Relaxed structures from a DFT study of the reaction O-H* + SiCl4 → O-SiCl3* + HCl (first ligand exchange) on chlorinated α-Al2O3(0001), with 5.1 terminal Cl and 5.1 bridging OH per nm²

They can include metastable forms, forms that only their symmetry keeps from distorting, and reference structures, such as a clean host or a free molecule. Many lattices were held, and may come from another functional. Learned potentials proposed many of the starting structures, and made any amorphous part.

A slab (56 Al, 17 Cl, 13 H, 84 O and 1 Si atoms), relaxed in r2SCAN+rVV10 with the first 49 atoms held:
171
Lattice="12.5758 0 0 -6.2879 10.891 0 0 0 30" pbc="T T F"
Cl 7.958 1.451 6
Cl 3.473 2.996 6
Cl -1.035 4.543 6
Cl 7.07 6.114 6
Cl 2.557 7.667 6
Cl -1.926 9.218 6
Cl 6.163 10.778 6
H 1.761 1.189 7.833
H 9.84 2.75 7.829
H 5.354 4.301 7.833
H 0.86 5.86 7.831
H -3.632 7.416 7.831
H 4.453 8.972 7.831
H -0.038 10.528 7.832
Al 7.937 1.525 8.087
Al 3.446 3.079 8.087
Al -1.046 4.635 8.087
Al 7.04 6.192 8.087
Al 2.547 7.748 8.087
Al -1.944 9.303 8.087
Al 6.141 10.86 8.087
O 1.212 1.088 8.631
O 9.296 2.645 8.631
O 4.805 4.2 8.631
O 0.312 5.756 8.629
O -4.177 7.312 8.631
O 3.905 8.868 8.629
O -0.585 10.424 8.63
O 10.987 0.624 8.8
O 3.785 1.535 8.829
O 6.496 2.179 8.801
O -0.706 3.09 8.828
O 2.005 3.735 8.8
O 7.377 4.646 8.828
O -2.487 5.291 8.801
O 2.886 6.202 8.827
O 5.598 6.847 8.8
O -1.605 7.758 8.828
O 1.106 8.403 8.801
O 6.479 9.314 8.828
O -3.385 9.959 8.801
O 1.988 10.87 8.827
Al 5.338 1.126 9.641
Al 0.847 2.682 9.64
Al 8.931 4.238 9.641
Al 4.44 5.794 9.639
Al -0.051 7.349 9.64
Al -4.543 8.906 9.64
Al 3.542 10.462 9.64
Al 2.737 0.521 9.992
Al 10.819 2.078 9.982
Al 6.32 3.64 9.982
Al 1.837 5.183 9.981
Al -2.661 6.744 9.98
Al 5.433 8.298 9.985
Al 0.935 9.855 9.98
O 4.318 0.075 10.897
O 6.746 0.541 10.917
O 9.594 0.946 10.924
O -0.185 1.634 10.873
O 2.256 2.107 10.908
O 5.126 2.515 10.929
O 7.887 3.198 10.87
O 10.333 3.663 10.888
O 0.624 4.076 10.913
O 3.412 4.746 10.876
O 5.843 5.219 10.903
O 8.707 5.639 10.912
O -1.086 6.308 10.875
O 1.353 6.764 10.894
O 4.223 7.187 10.912
O 7.007 7.862 10.876
O -3.132 8.329 10.917
O -0.272 8.751 10.935
O 2.499 9.419 10.895
O 4.943 9.882 10.908
O -4.756 10.301 10.923
Al 12.56 0.005 11.731
Al 8.059 1.579 11.697
Al 3.587 3.121 11.74
Al -0.919 4.661 11.727
Al 7.171 6.23 11.741
Al 2.693 7.76 11.716
Al -1.819 9.327 11.754
Al 0.919 2.594 12.237
Al 8.992 4.17 12.236
Al -0.008 7.223 12.217
Al -4.465 8.822 12.247
Al 3.602 10.372 12.249
Al 5.399 1.045 12.261
Al 4.524 5.678 12.255
O 9.217 2.499 12.99
O -0.623 3.187 13.039
O 7.449 4.762 13.035
O -2.254 5.174 13.034
O 1.35 8.206 13.024
O 6.568 9.419 13.04
O 8.303 0.066 13.143
O 11.213 0.494 13.059
O 1.083 0.96 13.088
O 3.853 1.636 13.053
O 6.732 1.998 13.107
O 2.238 3.619 13.056
O 4.698 4.063 13.112
O 0.186 5.623 13.079
O 2.978 6.29 13.059
O 5.832 6.728 13.057
O 8.282 7.204 13.104
O -1.498 7.892 13.078
O 3.769 8.732 13.084
O -3.124 9.851 13.086
O -0.666 10.34 13.189
Al 0.898 9.696 13.859
Al 2.651 0.548 14.011
Al 10.764 2.084 14.006
Al 1.744 5.196 14.001
Al -2.73 6.753 14.026
Al 5.363 8.3 13.982
Al 6.304 3.617 14.14
Al 8.198 1.665 14.249
Al 3.625 3.058 14.311
Al -0.882 4.586 14.314
Al 7.242 6.138 14.33
Al 2.778 7.687 14.329
Al -6.227 10.813 14.321
Al -1.728 9.317 14.395
O 9.616 1.072 15.112
O 5.144 2.619 15.145
O 10.524 3.536 15.136
O 0.679 4.195 15.132
O 8.779 5.726 15.145
O 5.175 9.748 15.126
O 2.446 2.013 15.165
O 7.733 3.06 15.2
O 6.063 5.131 15.198
O 1.583 6.687 15.18
O 4.302 7.304 15.158
O -2.88 8.236 15.207
O -0.131 8.892 15.187
O -4.681 10.4 15.153
O -0.34 1.498 15.326
O -1.25 6.193 15.256
O 6.867 7.746 15.323
O 2.378 9.38 15.301
O 3.258 4.643 15.353
O 4.168 0.015 15.453
Al 0.989 2.652 15.892
Al 8.998 4.106 15.858
Al 4.621 5.757 15.912
Al 0.111 7.273 15.898
Al -4.356 8.847 15.895
Al 3.792 10.474 15.873
H -1.734 6.017 16.091
H 6.333 7.622 16.13
H 1.869 9.206 16.125
H 11.775 1.29 16.189
H 2.732 4.499 16.162
H -2.757 10.703 16.163
Al 5.137 1.4 16.344
O 6.609 0.546 16.782
Cl 10.811 0.208 17.768
Cl 9.165 4.302 17.941
Cl -0.237 6.807 17.912
Cl 4.11 2.099 18.031
Cl 0.794 2.807 17.96
Cl 4.537 5.934 17.99
Cl -4.472 8.892 17.978
Cl 1.88 9.294 18.226
Si 0.518 10.857 18.281
Cl -1.157 9.977 18.99
Cl 7.53 1.335 19.55

A slab (56 Al, 17 Cl, 13 H, 84 O and 1 Si atoms), relaxed in r2SCAN+rVV10 with the first 49 atoms held:
171
Lattice="12.5758 0 0 -6.2879 10.891 0 0 0 30" pbc="T T F"
Cl 7.958 1.451 6
Cl 3.473 2.996 6
Cl -1.035 4.543 6
Cl 7.07 6.114 6
Cl 2.557 7.667 6
Cl -1.926 9.218 6
Cl 6.163 10.778 6.001
H 1.761 1.189 7.833
H 9.84 2.75 7.829
H 5.354 4.301 7.833
H 0.86 5.86 7.831
H -3.632 7.416 7.831
H 4.453 8.972 7.831
H -0.038 10.528 7.832
Al 7.937 1.525 8.087
Al 3.446 3.079 8.087
Al -1.046 4.635 8.087
Al 7.04 6.192 8.087
Al 2.547 7.748 8.087
Al -1.944 9.303 8.087
Al 6.141 10.86 8.087
O 1.212 1.088 8.631
O 9.296 2.645 8.631
O 4.805 4.2 8.631
O 0.312 5.756 8.629
O -4.177 7.312 8.631
O 3.905 8.868 8.629
O -0.585 10.424 8.63
O 10.987 0.624 8.8
O 3.785 1.535 8.829
O 6.496 2.179 8.801
O -0.706 3.09 8.828
O 2.005 3.735 8.8
O 7.378 4.646 8.828
O -2.487 5.291 8.801
O 2.886 6.202 8.827
O 5.598 6.847 8.8
O -1.605 7.758 8.828
O 1.106 8.403 8.801
O 6.479 9.314 8.828
O -3.385 9.958 8.801
O 1.988 10.87 8.827
Al 5.338 1.126 9.641
Al 0.847 2.682 9.64
Al 8.931 4.238 9.641
Al 4.44 5.794 9.639
Al -0.051 7.35 9.64
Al -4.543 8.906 9.64
Al 3.542 10.462 9.64
Al 2.738 0.52 9.983
Al 10.818 2.073 9.98
Al 6.326 3.63 9.985
Al 1.841 5.189 9.984
Al -2.659 6.748 9.983
Al 5.427 8.298 9.982
Al 0.937 9.854 9.988
O 4.311 0.077 10.881
O 6.744 0.54 10.908
O 9.609 0.965 10.917
O -0.179 1.634 10.863
O 2.259 2.107 10.906
O 5.122 2.519 10.917
O 7.904 3.193 10.875
O 10.339 3.667 10.91
O 0.63 4.08 10.919
O 3.411 4.746 10.877
O 5.844 5.212 10.907
O 8.716 5.633 10.932
O -1.085 6.307 10.882
O 1.351 6.766 10.918
O 4.218 7.184 10.918
O 7.005 7.855 10.871
O -3.131 8.322 10.919
O -0.277 8.736 10.937
O 2.509 9.413 10.874
O 4.944 9.883 10.899
O -4.759 10.299 10.915
Al 12.559 0.002 11.721
Al 8.07 1.557 11.73
Al 3.591 3.115 11.737
Al -0.91 4.679 11.699
Al 7.16 6.224 11.737
Al 2.681 7.784 11.739
Al -1.81 9.345 11.755
Al 5.415 1.015 12.249
Al 0.935 2.579 12.226
Al 8.995 4.144 12.243
Al 4.503 5.695 12.243
Al -4.478 8.822 12.23
Al 3.604 10.361 12.238
Al 0.019 7.261 12.265
O 3.87 1.624 13.043
O -0.624 3.15 13.014
O 6.555 9.404 13.022
O 8.356 0.067 13.053
O 11.226 0.487 13.051
O 1.089 0.955 13.072
O 6.734 2.039 13.05
O 9.18 2.514 13.079
O 2.24 3.606 13.068
O 4.682 4.064 13.098
O 7.461 4.746 13.05
O -2.23 5.174 13.096
O 0.174 5.618 13.123
O 2.966 6.29 13.058
O 5.829 6.707 13.065
O 8.242 7.186 13.096
O -1.524 7.818 13.109
O 1.343 8.269 13.076
O 3.784 8.723 13.074
O -3.135 9.808 13.058
O -0.704 10.271 13.125
Al 2.669 0.511 13.972
Al 10.736 2.048 13.985
Al 6.261 3.616 14.008
Al 1.767 5.195 14.024
Al -2.811 6.768 13.962
Al 5.35 8.292 13.976
Al 0.879 9.839 14.058
Al -0.801 4.48 14.243
Al 8.134 1.467 14.315
Al 3.649 3.021 14.329
Al 2.75 7.696 14.332
Al -6.223 10.8 14.306
Al 7.236 6.119 14.351
Al -1.723 9.221 14.386
O 9.69 1.063 15.122
O 5.193 2.602 15.14
O 0.694 4.165 15.146
O 8.833 5.689 15.144
O 4.305 7.272 15.144
O 5.2 9.74 15.137
O -4.664 10.379 15.068
O 6.984 0.429 15.19
O 2.484 1.965 15.158
O -1.957 3.544 15.155
O 6.08 5.076 15.181
O 1.569 6.637 15.167
O -2.925 8.179 15.208
O -0.179 8.814 15.205
O 7.765 3.083 15.253
O 2.428 9.299 15.326
O -0.301 1.485 15.363
O 3.28 4.609 15.37
O 6.888 7.708 15.367
O -2.104 10.832 15.364
Al 5.539 1.073 15.908
Al 1.051 2.614 15.895
Al 9.177 4.141 15.912
Al 4.643 5.736 15.9
Al -4.377 8.882 15.911
Al 3.774 10.419 15.869
H 7.325 2.922 16.111
H 6.304 7.632 16.145
H 11.75 1.328 16.175
H 2.76 4.464 16.184
Al 0.354 7.425 16.158
H 2.046 9.035 16.23
H -2.67 10.754 16.156
O -1.028 6.467 16.659
Cl 1.575 8.066 17.823
Cl 9.033 3.311 17.852
Cl -4.797 9.472 17.884
Cl 4.04 10.669 17.924
Cl 5.484 1.22 17.988
Cl 1.162 2.79 17.97
Cl 4.732 5.832 17.983
Cl -3.711 6.44 18.137
Si -1.706 6.764 18.108
Cl -1.523 8.732 18.591
Cl -0.855 5.612 19.522

A slab (56 Al, 17 Cl, 13 H, 84 O and 1 Si atoms), relaxed in r2SCAN+rVV10 with the first 49 atoms held:
171
Lattice="12.5758 0 0 -6.2879 10.891 0 0 0 30" pbc="T T F"
Cl 7.958 1.451 6
Cl 3.473 2.996 6
Cl -1.035 4.543 6
Cl 7.07 6.114 6
Cl 2.557 7.667 6
Cl -1.926 9.218 6
Cl 6.163 10.779 6.001
H 1.761 1.189 7.833
H 9.84 2.751 7.829
H 5.354 4.301 7.833
H 0.86 5.86 7.831
H -3.632 7.416 7.831
H 4.453 8.972 7.831
H -0.038 10.528 7.832
Al 7.937 1.525 8.087
Al 3.446 3.079 8.087
Al -1.046 4.635 8.087
Al 7.04 6.192 8.087
Al 2.547 7.748 8.087
Al -1.944 9.303 8.087
Al 6.141 10.86 8.087
O 1.212 1.088 8.631
O 9.296 2.645 8.631
O 4.805 4.2 8.631
O 0.312 5.756 8.629
O -4.177 7.312 8.631
O 3.905 8.869 8.629
O -0.585 10.424 8.63
O 10.987 0.624 8.8
O 3.785 1.535 8.829
O 6.496 2.179 8.801
O -0.706 3.09 8.828
O 2.005 3.735 8.8
O 7.378 4.647 8.828
O -2.487 5.291 8.801
O 2.886 6.202 8.827
O 5.598 6.847 8.8
O -1.605 7.758 8.828
O 1.106 8.403 8.801
O 6.479 9.314 8.828
O -3.385 9.959 8.801
O 1.988 10.87 8.827
Al 5.338 1.126 9.641
Al 0.847 2.682 9.64
Al 8.931 4.238 9.641
Al 4.44 5.794 9.639
Al -0.051 7.35 9.64
Al -4.543 8.906 9.641
Al 3.542 10.462 9.64
Al 2.733 0.525 9.984
Al 10.816 2.077 9.98
Al 6.321 3.63 9.981
Al 1.838 5.186 9.985
Al -2.654 6.744 9.982
Al 5.429 8.299 9.986
Al 0.938 9.855 9.982
O 4.299 0.082 10.885
O 6.736 0.544 10.899
O 9.604 0.963 10.908
O -0.187 1.639 10.872
O 2.251 2.106 10.908
O 5.11 2.521 10.917
O 7.895 3.2 10.876
O 10.338 3.665 10.906
O 0.629 4.076 10.92
O 3.413 4.747 10.878
O 5.851 5.208 10.917
O 8.712 5.637 10.931
O -1.09 6.306 10.89
O 1.355 6.77 10.907
O 4.226 7.184 10.919
O 7.013 7.851 10.885
O -3.134 8.325 10.925
O -0.274 8.742 10.923
O 2.511 9.413 10.869
O 4.944 9.885 10.896
O -4.755 10.298 10.922
Al 12.558 0.006 11.717
Al 8.063 1.554 11.72
Al 3.576 3.115 11.742
Al -0.9 4.662 11.747
Al 7.166 6.216 11.737
Al 2.684 7.786 11.734
Al -1.803 9.352 11.741
Al 5.402 1.034 12.246
Al 0.909 2.592 12.245
Al 8.99 4.12 12.228
Al 4.507 5.697 12.246
Al 0.034 7.263 12.242
Al -4.48 8.821 12.246
Al 3.6 10.366 12.233
O 8.346 0.068 13.04
O 11.216 0.498 13.048
O 6.721 2.054 13.033
O 9.174 2.496 13.047
O 2.966 6.294 13.044
O 6.538 9.406 13.007
O 1.081 0.96 13.078
O 3.858 1.629 13.059
O -0.631 3.197 13.063
O 2.236 3.609 13.068
O 4.689 4.073 13.113
O 7.504 4.781 13.096
O -2.273 5.137 13.072
O 0.155 5.621 13.084
O 5.853 6.718 13.064
O -1.527 7.879 13.06
O 1.341 8.28 13.055
O 3.78 8.726 13.072
O -3.144 9.788 13.108
O -0.715 10.294 13.099
O 8.307 7.183 13.158
Al -2.653 6.711 13.836
Al 2.646 0.519 14.011
Al 10.729 2.083 13.981
Al 6.27 3.631 14.019
Al 1.733 5.189 13.987
Al 5.342 8.306 13.974
Al 0.869 9.854 14.033
Al 8.12 1.477 14.291
Al 3.645 3.025 14.344
Al 2.738 7.69 14.325
Al 6.315 10.812 14.287
Al -0.875 4.627 14.394
Al 7.246 6.171 14.358
Al -1.747 9.276 14.357
O -4.722 10.347 15.045
O 9.665 1.072 15.115
O 1.529 6.635 15.107
O 4.301 7.267 15.143
O -0.209 8.855 15.149
O 5.169 9.755 15.14
O 6.968 0.443 15.168
O 2.465 1.977 15.175
O 5.194 2.613 15.169
O 7.767 3.102 15.173
O 10.543 3.51 15.17
O 0.679 4.182 15.161
O 6.106 5.115 15.194
O -1.289 6.322 15.337
O 6.854 7.792 15.329
O 2.402 9.287 15.322
O -0.315 1.486 15.359
O 3.268 4.618 15.353
O 8.901 5.74 15.373
O -2.972 8.121 15.359
O -2.149 10.83 15.35
Al 5.522 1.059 15.917
Al 1.024 2.629 15.896
Al 4.633 5.724 15.901
Al 3.729 10.424 15.855
H 7.289 2.965 16.035
Al 0.21 7.378 16.012
Al 9.155 3.988 16.113
H 6.245 7.61 16.067
Al -4.456 8.983 16.087
H 11.744 1.307 16.171
H 2.73 4.501 16.158
H 2.021 8.963 16.211
H -2.675 10.724 16.194
Si -2.627 6.721 16.469
Cl -2.011 5.017 17.709
Cl 8.187 7.099 17.739
Cl 1.592 7.855 17.701
Cl -1.413 7.965 17.718
Cl -4.016 10.216 17.793
Cl 8.048 3.298 17.861
Cl 4.033 10.714 17.909
Cl 5.402 0.964 17.997
Cl 1.04 2.822 17.977
Cl 4.646 5.73 17.987

A slab (56 Al, 17 Cl, 13 H, 84 O and 1 Si atoms), relaxed in r2SCAN+rVV10 with the first 49 atoms held:
171
Lattice="12.5758 0 0 -6.2879 10.891 0 0 0 30" pbc="T T F"
Cl 7.958 1.451 6
Cl 3.473 2.996 6
Cl -1.035 4.543 6
Cl 7.07 6.114 6
Cl 2.557 7.667 6
Cl -1.926 9.218 6
Cl 6.163 10.778 6
H 1.761 1.189 7.833
H 9.84 2.75 7.829
H 5.354 4.301 7.833
H 0.86 5.86 7.831
H -3.632 7.416 7.831
H 4.453 8.972 7.831
H -0.038 10.528 7.832
Al 7.937 1.525 8.087
Al 3.446 3.079 8.087
Al -1.046 4.635 8.087
Al 7.04 6.192 8.087
Al 2.547 7.748 8.087
Al -1.944 9.303 8.087
Al 6.141 10.86 8.087
O 1.212 1.088 8.631
O 9.296 2.645 8.631
O 4.805 4.2 8.631
O 0.312 5.756 8.629
O -4.177 7.312 8.631
O 3.905 8.868 8.629
O -0.585 10.424 8.63
O 10.987 0.624 8.8
O 3.785 1.535 8.829
O 6.496 2.179 8.801
O -0.706 3.09 8.828
O 2.005 3.735 8.8
O 7.377 4.646 8.828
O -2.487 5.291 8.801
O 2.886 6.202 8.827
O 5.598 6.847 8.8
O -1.605 7.758 8.828
O 1.106 8.403 8.801
O 6.479 9.314 8.828
O -3.385 9.959 8.801
O 1.988 10.87 8.827
Al 5.338 1.126 9.641
Al 0.847 2.682 9.64
Al 8.931 4.238 9.641
Al 4.44 5.794 9.639
Al -0.051 7.349 9.64
Al -4.543 8.906 9.64
Al 3.542 10.462 9.64
Al 2.738 0.52 9.983
Al 10.818 2.073 9.98
Al 6.327 3.63 9.985
Al 1.841 5.189 9.984
Al -2.659 6.748 9.983
Al 5.427 8.298 9.982
Al 0.936 9.854 9.988
O 4.311 0.077 10.881
O 6.744 0.54 10.908
O 9.609 0.965 10.916
O -0.179 1.634 10.864
O 2.259 2.107 10.905
O 5.122 2.519 10.917
O 7.904 3.193 10.874
O 10.339 3.667 10.91
O 0.631 4.08 10.919
O 3.411 4.746 10.877
O 5.845 5.212 10.907
O 8.716 5.633 10.932
O -1.085 6.307 10.882
O 1.35 6.766 10.918
O 4.218 7.184 10.918
O 7.005 7.855 10.871
O -3.131 8.322 10.919
O -0.277 8.736 10.937
O 2.509 9.413 10.874
O 4.944 9.883 10.899
O -4.759 10.299 10.915
Al 12.559 0.003 11.721
Al 8.07 1.557 11.73
Al 3.591 3.115 11.736
Al -0.91 4.679 11.699
Al 7.16 6.224 11.736
Al 2.68 7.784 11.739
Al -1.81 9.346 11.755
Al 5.415 1.015 12.249
Al 0.935 2.579 12.226
Al 8.996 4.144 12.243
Al 4.503 5.695 12.243
Al -4.478 8.822 12.23
Al 3.604 10.361 12.238
Al 0.018 7.261 12.265
O 3.87 1.624 13.043
O 6.734 2.039 13.05
O -0.624 3.151 13.014
O 6.555 9.404 13.023
O 8.357 0.067 13.053
O 11.226 0.487 13.05
O 1.089 0.956 13.072
O 9.18 2.513 13.079
O 2.24 3.606 13.067
O 4.682 4.065 13.098
O 7.461 4.746 13.05
O -2.23 5.174 13.097
O 0.174 5.618 13.122
O 2.966 6.29 13.057
O 5.829 6.707 13.064
O 8.242 7.186 13.096
O -1.525 7.818 13.11
O 1.343 8.269 13.076
O 3.784 8.723 13.074
O -3.136 9.809 13.059
O -0.705 10.271 13.125
Al 2.669 0.512 13.972
Al 10.736 2.048 13.985
Al 6.26 3.616 14.008
Al 1.767 5.195 14.022
Al -2.812 6.769 13.962
Al 5.351 8.292 13.976
Al 0.878 9.839 14.057
Al -0.802 4.481 14.243
Al 8.134 1.467 14.315
Al 3.648 3.021 14.329
Al 7.236 6.119 14.35
Al 2.75 7.696 14.332
Al -6.223 10.801 14.306
Al -1.724 9.222 14.387
O 9.69 1.063 15.122
O 5.193 2.603 15.139
O 0.694 4.167 15.144
O 8.832 5.69 15.144
O 4.305 7.272 15.144
O 5.2 9.741 15.138
O -4.664 10.381 15.069
O 6.984 0.429 15.188
O 2.484 1.966 15.159
O -1.958 3.544 15.155
O 6.08 5.075 15.181
O 1.57 6.638 15.166
O -2.927 8.18 15.209
O -0.179 8.814 15.204
O 7.765 3.082 15.254
O 2.428 9.298 15.327
O -0.302 1.487 15.361
O 3.279 4.609 15.367
O 6.886 7.709 15.363
O -2.104 10.834 15.366
Al 5.54 1.075 15.907
Al 1.05 2.616 15.894
Al 9.176 4.142 15.91
Al 4.643 5.735 15.899
Al -4.381 8.883 15.912
Al 3.774 10.419 15.871
H 7.324 2.923 16.112
H 6.299 7.636 16.14
H 11.748 1.332 16.172
H 2.761 4.466 16.182
Al 0.353 7.424 16.156
H 2.045 9.035 16.23
H -2.671 10.756 16.156
O -1.032 6.466 16.653
Cl 1.57 8.062 17.824
Cl 9.036 3.321 17.853
Cl -4.818 9.474 17.882
Cl 4.034 10.665 17.927
Cl 5.496 1.23 17.987
Cl 1.151 2.79 17.969
Cl 4.722 5.82 17.982
Cl -3.717 6.451 18.133
Si -1.713 6.782 18.096
Cl -1.536 8.759 18.546
Cl -0.859 5.657 19.53
